With HSE06, we obtain for Rh_Ga in gallium nitride (charge -1, spin 3/2, about C3v symmetry, nucleus: Ga with 4 N at 1.95 to 1.97 Å, 5.16 Å from the atom with the most spin) (remark: the isotropic part lacks core polarization) a principal ⁶⁹Ga hyperfine value (smallest in size) of -1.49 MHz, a principal ⁶⁹Ga hyperfine value (middle in size) of -2.07 MHz and a principal ⁶⁹Ga hyperfine value (largest in size) of -2.07 MHz.
With HSE06, we obtain for the As_Ga–Hᵢ pair in gallium arsenide (charge 0, spin 1/2, about C3v symmetry, nucleus: Ga with 4 As at 2.45 to 2.46 Å, 6.05 Å from the atom with the most spin, mean of 6 alike) (remark: this charge is never the stable one; the isotropic part lacks core polarization) a principal ⁶⁹Ga hyperfine value (smallest in size) of 33.9 MHz, a principal ⁶⁹Ga hyperfine value (middle in size) of 34.1 MHz and a principal ⁶⁹Ga hyperfine value (largest in size) of 37.9 MHz.
With HSE06, we obtain for the F_O–Mg_Ga pair in β-gallium oxide (charge +1, spin 1/2, on the O site with 3 Ga at a mean 1.91 Å and the Ga site with 6 O at a mean 2.00 Å, about C1 symmetry, nucleus: Ga with 4 O at 1.80 to 1.92 Å, 1.92 Å from the atom with the most spin) (remark: the isotropic part lacks core polarization) a principal ⁶⁹Ga hyperfine value (smallest in size) of -71.8 MHz, a principal ⁶⁹Ga hyperfine value (middle in size) of -76.9 MHz and a principal ⁶⁹Ga hyperfine value (largest in size) of -80.0 MHz.